| compound | space group | system | functional | result |
|---|---|---|---|---|
| (0001)-oriented Pd2PtSn3 surface | P6_3/mmc | - | RPBE | DFT-RPBE CH3 adsorption energy 0.51 eV; Ead of C using RPBE 2.96 eV; relative adsorption energy Ead(C) − Ead(CH3) at the RPBE level 2.45 eV |
| (131)-oriented SmNiGa2 surface | Cmmm | - | RPBE | DFT-RPBE CH3 adsorption energy 0.63 eV; Ead of C using RPBE 2.50 eV; relative adsorption energy Ead(C) − Ead(CH3) at the RPBE level 1.87 eV |
| IrSnSb | F-43m | (111) surface | RPBE | DFT-RPBE CH3 adsorption energy 0.89 eV |
| (101)-oriented AcIrInSn2 surface | P4/nmm | - | RPBE | DFT-RPBE CH3 adsorption energy 0.84 eV |